First-principles data

| crystal | symmetry | system | theory | remark | effective mass of electrons [m₀] | experiment |
|---|---|---|---|---|---|---|
| GaAl2N3 (gallium aluminum nitride) | P63mc | - | r2SCAN meta-GGA | - | 0.27 | - |
| SnGe5N8 | R-3m | uniaxial strain ε = +2% along [1-100] | DFT (PBE) | - | 0.14 | - |
| Mg2CdZnO4 (magnesium cadmium zinc oxide) | R-3m | - | RPBE | - | 0.23 | - |
| GeSi11 | R3 | - | GFN1-xTB (tight binding) | - | 0.34 | - |
| Pb2TiSnO6 (lead titanium tin oxide) | Pmm2 | - | DFT (PBE) | - | 0.61 | - |
| MgZnSiO4 | C2/m | uniaxial strain ε = -2% along [010] | r2SCAN meta-GGA | - | 0.38 | - |
| 3C-SiC | F-43m | +1.2% shear strain between [001] and [110] | r2SCAN meta-GGA | doubtful | 0.29 | unstrained SiC (3C, F-43m): electron mass = 0.32 m_e (conductivity) |
| Sc2BN3 | P63mc | - | DFT (PBEsol) | - | 0.40 | - |
| AlIn2Ga3N6 (aluminum indium gallium nitride) | Cm | uniaxial strain ε = +0.5% along [100] | DFT-LDA | - | 0.15 | - |
| AlSb (aluminum antimonide) | - | ε_biax = +1% in the (001) plane | r2SCAN meta-GGA | doubtful: the result may have an error that comes from the set-up or the analysis | 0.32 | unstrained AlSb (F-43m): electron mass = 0.3 m_e (mean value) |
| In2SeS | P63mc | - | DFT-LDA | - | 0.09 | - |
| Hf3GeO8 | Pmm2 | at 3 GPa | DFT (PBEsol) | - | 0.45 | - |
| Cd5SSe4 | R3m | ε_biax = +2% in the (001) plane | rSCAN | - | 0.10 | - |
| Zn6S5Te | Cm | uniaxial strain ε = -1% along [100] | DFT (PBE) | - | 0.15 | - |
| In3GaTe4 (indium gallium telluride) | - | freestanding sheet | BLYP | - | 0.16 | - |
| GeBi3SbTe7 | P3m1 | - | GLLB-SC | - | 0.14 | - |